DFT results

[HSE] MgHfF₆ (R-3): calculated smallest direct band-gap energy E_g,dir = 9.91 eV, calculated band gap with SOC = 9.90 eV, calculated lowest direct bandgap including spin-orbit interaction = 9.90 eV
[HSE] Li₂CuRhO₄ (P2/m): calculated smallest direct band-gap energy E_g,dir = 0.73 eV
[HSE] Li₄MnOF₅ (C2/m): calculated smallest direct band-gap energy E_g,dir = 4.12 eV
[HSE] Nd(NH₂SO₃)₃·2H₂O (P-1) (remark: 4f levels left out): calculated smallest direct band-gap energy E_g,dir = 7.53 eV
[HSE] Na₃SnSi₃O₉F (C2/m): calculated smallest direct band-gap energy E_g,dir = 6.14 eV, calculated band gap with SOC = 5.98 eV, calculated lowest direct bandgap including spin-orbit interaction = 6.14 eV
[HSE] CsIr(PO4)2 (R-3): calculated smallest direct band-gap energy E_g,dir = 1.20 eV
[r2SCAN+rVV10] CsPH₂ (Imm2): calculated smallest direct band-gap energy E_g,dir = 2.16 eV
[HSE] Ca₂PaPuAs₄ (P2/m): calculated smallest direct band-gap energy E_g,dir = 0.09 eV
[HSE] CePI (C2/m): calculated smallest direct band-gap energy E_g,dir = 1.24 eV
[HSE] BaLaBi₂Se₆ (P2₁/c): calculated smallest direct band-gap energy E_g,dir = 1.44 eV, calculated band gap with SOC = 0.58 eV, calculated lowest direct bandgap including spin-orbit interaction = 1.10 eV
[r²SCAN] Ba₄Cr₂TaS₉ (P321): calculated smallest direct band-gap energy E_g,dir = 0.78 eV, calculated band gap with SOC = 0.48 eV
[HSE] Li₃Cd₂RuO₆ (C2/m): calculated smallest direct band-gap energy E_g,dir = 2.58 eV
[HSE] ordered Sr₀.₅Ca₁.₅Sn (Pmc2₁): calculated smallest direct band-gap energy E_g,dir = 0.59 eV, calculated band gap with SOC = 0.55 eV, calculated lowest direct bandgap including spin-orbit interaction = 0.55 eV
[HSE] NaC₂O₃N₂H₃ (P2₁/m): calculated smallest direct band-gap energy E_g,dir = 3.15 eV, calculated band gap with SOC = 3.15 eV
[r²SCAN] LiNbCoAl (F-43m): calculated smallest direct band-gap energy E_g,dir = 1.23 eV
[r2SCAN+U+rVV10] KCuCoBr₅ (C2/c): calculated smallest direct band-gap energy E_g,dir = 0.79 eV